Calculated properties

Sn2Ba3O5S2(100) surface (I213, cubic)
functional: r2SCAN+rVV10
remark: perhaps lowered by a distortion
γ_surf: 0.59 J m⁻²